Crystal & Space group & System & Functional & Result \\
\hline
Y$_2$RuAl$_3$ intermetallic & R$\bar{3}$m & 99Ru Mössbauer parameters & r2SCAN & Ru Mössbauer isomer shift with respect to ruthenium metal -0.33 mm/s; eQV_zz(Ru) 0.24 mm/s; zz component of the Ru electric-field-gradient tensor in its principal axis system 3.12 ×10²¹ V/m²; EFG asymmetry (Ru) 0.00 \\
Y$_5$Ru$_2$Sn intermetallic & I4/mcm & 99Ru Mössbauer parameters & r2SCAN & Ru Mössbauer isomer shift with respect to ruthenium metal 0.21 mm/s; eQV_zz(Ru) -0.51 mm/s; zz component of the Ru electric-field-gradient tensor in its principal axis system -6.53 ×10²¹ V/m²; EFG asymmetry (Ru) 0.13 \\
zirconium ruthenium germanide (Zr$_2$RuGe$_2$) & C2/m & 99Ru Mössbauer parameters & r2SCAN & Ru Mössbauer isomer shift with respect to ruthenium metal -0.36 mm/s; eQV_zz(Ru) 0.40 mm/s; zz component of the Ru electric-field-gradient tensor in its principal axis system 5.19 ×10²¹ V/m²; EFG asymmetry (Ru) 0.14 \\
La$_3$RuIn intermetallic & P6$_3$/mmc & 99Ru Mössbauer parameters & r2SCAN & Ru Mössbauer isomer shift with respect to ruthenium metal 0.24 mm/s; eQV_zz(Ru) -1.27 mm/s; zz component of the Ru electric-field-gradient tensor in its principal axis system -16.4 ×10²¹ V/m²; EFG asymmetry (Ru) 0.00 \\
ruthenium titanium germanide (Ru$_2$TiGe) & P4/mmm & 99Ru Mössbauer parameters & r2SCAN & Ru Mössbauer isomer shift with respect to ruthenium metal -0.41 mm/s; eQV_zz(Ru) 0.30 mm/s; zz component of the Ru electric-field-gradient tensor in its principal axis system 3.91 ×10²¹ V/m²; EFG asymmetry (Ru) 0.59 \\
RuSn$_6$Bi$_2$ intermetallic & P$\bar{6}$2m & 99Ru Mössbauer parameters & r²SCAN+rVV10 & Ru Mössbauer isomer shift with respect to ruthenium metal -0.59 mm/s; eQV_zz(Ru) -0.05 mm/s; zz component of the Ru electric-field-gradient tensor in its principal axis system -0.59 ×10²¹ V/m²; EFG asymmetry (Ru) 0.00 \\
pyrochlore neodymium ruthenate & - & 99Ru Mössbauer parameters & r2SCAN & Ru Mössbauer isomer shift with respect to ruthenium metal -0.31 mm/s; eQV_zz(Ru) -1.35 mm/s; zz component of the Ru electric-field-gradient tensor in its principal axis system -17.4 ×10²¹ V/m²; EFG asymmetry (Ru) 0.04 \\
VNiRuAl & F-43m & 99Ru Mössbauer spectrum & r2SCAN & Ru Mössbauer isomer shift with respect to ruthenium metal -0.06 mm/s; eQV_zz(Ru) 0.00 mm/s \\
Sc-Cr-Ru-Ga compound ScCrRu4Ga2 & P4/mmm & 99Ru Mössbauer spectroscopy & r2SCAN & Ru Mössbauer isomer shift with respect to ruthenium metal -0.37 mm/s; eQV_zz(Ru) -0.16 mm/s; zz component of the Ru electric-field-gradient tensor in its principal axis system -2.12 ×10²¹ V/m²; EFG asymmetry (Ru) 0.88 \\
Cr3RuRh4 & I4/mmm & 99Ru Mössbauer spectrum & r2SCAN & Ru Mössbauer isomer shift with respect to ruthenium metal 0.02 mm/s; eQV_zz(Ru) -0.11 mm/s; zz component of the Ru electric-field-gradient tensor in its principal axis system -1.41 ×10²¹ V/m²; EFG asymmetry (Ru) 0.00 \\
Ru2GaAl & Fm-3m & 99Ru Mössbauer spectrum & r2SCAN & Ru Mössbauer isomer shift with respect to ruthenium metal -0.49 mm/s; eQV_zz(Ru) 0.00 mm/s \\
Sc$_3$Ni$_2$Ru intermetallic & P4/mmm & 99Ru Mössbauer parameters & r2SCAN & Ru Mössbauer isomer shift with respect to ruthenium metal -0.06 mm/s; eQV_zz(Ru) 0.35 mm/s; zz component of the Ru electric-field-gradient tensor in its principal axis system 4.47 ×10²¹ V/m²; EFG asymmetry (Ru) 0.00 \\
La$_2$RuCu intermetallic & P2$_1$/m & 99Ru Mössbauer parameters & r2SCAN & Ru Mössbauer isomer shift with respect to ruthenium metal 0.13 mm/s; eQV_zz(Ru) -0.51 mm/s; zz component of the Ru electric-field-gradient tensor in its principal axis system -6.52 ×10²¹ V/m²; EFG asymmetry (Ru) 0.44 \\
TaRuPt$_2$ intermetallic & I4/mmm & 99Ru Mössbauer parameters & r2SCAN & Ru Mössbauer isomer shift with respect to ruthenium metal -0.27 mm/s; eQV_zz(Ru) -0.67 mm/s; zz component of the Ru electric-field-gradient tensor in its principal axis system -8.63 ×10²¹ V/m²; EFG asymmetry (Ru) 0.00 \\
iron ruthenium oxide (FeRuO$_4$) & I4$_1$md & 99Ru Mössbauer parameters & r2SCAN & Ru Mössbauer isomer shift with respect to ruthenium metal 0.02 mm/s; eQV_zz(Ru) -0.27 mm/s; zz component of the Ru electric-field-gradient tensor in its principal axis system -3.43 ×10²¹ V/m²; EFG asymmetry (Ru) 0.29 \\
cesium ruthenium selenide (CsRuSe$_2$) & C2/c & 99Ru Mössbauer parameters & r²SCAN+rVV10 & Ru Mössbauer isomer shift with respect to ruthenium metal -0.40 mm/s; eQV_zz(Ru) -0.95 mm/s; zz component of the Ru electric-field-gradient tensor in its principal axis system -12.3 ×10²¹ V/m²; EFG asymmetry (Ru) 0.07 \\
Ta$_2$RuPt intermetallic & I4/mmm & 99Ru Mössbauer parameters & r2SCAN & Ru Mössbauer isomer shift with respect to ruthenium metal -0.07 mm/s; eQV_zz(Ru) -0.05 mm/s; zz component of the Ru electric-field-gradient tensor in its principal axis system -0.63 ×10²¹ V/m²; EFG asymmetry (Ru) 0.00 \\
La$_2$Ru$_2$CP$_2$ & C2/m & 99Ru Mössbauer parameters & r2SCAN & Ru Mössbauer isomer shift with respect to ruthenium metal -0.20 mm/s; eQV_zz(Ru) -0.19 mm/s; zz component of the Ru electric-field-gradient tensor in its principal axis system -2.49 ×10²¹ V/m²; EFG asymmetry (Ru) 0.33 \\
ScNiRuIn intermetallic & Pmmm & 99Ru Mössbauer parameters & r2SCAN & Ru Mössbauer isomer shift with respect to ruthenium metal -0.46 mm/s; eQV_zz(Ru) 0.54 mm/s; zz component of the Ru electric-field-gradient tensor in its principal axis system 6.95 ×10²¹ V/m²; EFG asymmetry (Ru) 0.99 \\
HfTi$_4$Ru intermetallic & C2/m & 99Ru Mössbauer parameters & r2SCAN & Ru Mössbauer isomer shift with respect to ruthenium metal 0.18 mm/s; eQV_zz(Ru) 0.37 mm/s; zz component of the Ru electric-field-gradient tensor in its principal axis system 4.83 ×10²¹ V/m²; EFG asymmetry (Ru) 0.82 \\
Ba2RuO5(OH) & Cm & 99Ru Mössbauer spectrum & r2SCAN & Ru Mössbauer isomer shift with respect to ruthenium metal 0.62 mm/s; eQV_zz(Ru) -0.87 mm/s; zz component of the Ru electric-field-gradient tensor in its principal axis system -11.2 ×10²¹ V/m²; EFG asymmetry (Ru) 0.76 \\
sodium ruthenium phosphide (NaRu$_2$P$_2$) & I4/mmm & 99Ru Mössbauer parameters & r2SCAN & Ru Mössbauer isomer shift with respect to ruthenium metal -0.43 mm/s; eQV_zz(Ru) 0.34 mm/s; zz component of the Ru electric-field-gradient tensor in its principal axis system 4.33 ×10²¹ V/m²; EFG asymmetry (Ru) 0.00 \\
Ru3Ir & P63/mmc & 99Ru Mössbauer spectrum & r2SCAN & Ru Mössbauer isomer shift with respect to ruthenium metal -0.05 mm/s; eQV_zz(Ru) -0.04 mm/s; zz component of the Ru electric-field-gradient tensor in its principal axis system -0.52 ×10²¹ V/m²; EFG asymmetry (Ru) 0.69 \\
lithium ruthenium oxide (Li$_5$RuO$_6$) & C2/m & 99Ru Mössbauer parameters & r2SCAN & Ru Mössbauer isomer shift with respect to ruthenium metal 0.55 mm/s; eQV_zz(Ru) -0.17 mm/s; zz component of the Ru electric-field-gradient tensor in its principal axis system -2.14 ×10²¹ V/m²; EFG asymmetry (Ru) 0.54 \\
Ru$_2$Ir$_3$ intermetallic & C2/c & 99Ru Mössbauer parameters & r2SCAN & Ru Mössbauer isomer shift with respect to ruthenium metal -0.16 mm/s; eQV_zz(Ru) 0.06 mm/s; zz component of the Ru electric-field-gradient tensor in its principal axis system 0.71 ×10²¹ V/m²; EFG asymmetry (Ru) 0.16 \\
NaRuO3 & R-3 & 99Ru Mössbauer spectrum & r2SCAN & Ru Mössbauer isomer shift with respect to ruthenium metal 0.04 mm/s; eQV_zz(Ru) 0.41 mm/s; zz component of the Ru electric-field-gradient tensor in its principal axis system 5.33 ×10²¹ V/m²; EFG asymmetry (Ru) 0.00 \\
lanthanum ruthenium zinc carbide (La$_2$Ru$_2$Zn$_2$C) & C2/m & 99Ru Mössbauer parameters & r2SCAN & Ru Mössbauer isomer shift with respect to ruthenium metal -0.08 mm/s; eQV_zz(Ru) 0.26 mm/s; zz component of the Ru electric-field-gradient tensor in its principal axis system 3.30 ×10²¹ V/m²; EFG asymmetry (Ru) 0.88 \\
Mg2RuIrP2 & Ibam & 99Ru Mössbauer spectrum & r2SCAN & Ru Mössbauer isomer shift with respect to ruthenium metal -0.43 mm/s; eQV_zz(Ru) 0.18 mm/s; zz component of the Ru electric-field-gradient tensor in its principal axis system 2.38 ×10²¹ V/m²; EFG asymmetry (Ru) 0.72 \\
Nb$_2$RuAu intermetallic & P4/mmm & 99Ru Mössbauer parameters & r2SCAN & Ru Mössbauer isomer shift with respect to ruthenium metal -0.14 mm/s; eQV_zz(Ru) -0.11 mm/s; zz component of the Ru electric-field-gradient tensor in its principal axis system -1.36 ×10²¹ V/m²; EFG asymmetry (Ru) 0.00 \\
V$_4$W$_3$Ru intermetallic & Pmmm & 99Ru Mössbauer parameters & r2SCAN & Ru Mössbauer isomer shift with respect to ruthenium metal 0.11 mm/s; eQV_zz(Ru) 0.51 mm/s; zz component of the Ru electric-field-gradient tensor in its principal axis system 6.55 ×10²¹ V/m²; EFG asymmetry (Ru) 0.21 \\
CrRuIr$_6$ intermetallic & P4/mmm & 99Ru Mössbauer parameters & r2SCAN & Ru Mössbauer isomer shift with respect to ruthenium metal -0.17 mm/s; eQV_zz(Ru) 0.13 mm/s; zz component of the Ru electric-field-gradient tensor in its principal axis system 1.70 ×10²¹ V/m²; EFG asymmetry (Ru) 0.00 \\
niobium ruthenium boride (Nb$_3$RuB$_7$) & Cmcm & 99Ru Mössbauer parameters & r2SCAN & Ru Mössbauer isomer shift with respect to ruthenium metal -0.27 mm/s; eQV_zz(Ru) -0.28 mm/s; zz component of the Ru electric-field-gradient tensor in its principal axis system -3.59 ×10²¹ V/m²; EFG asymmetry (Ru) 0.89 \\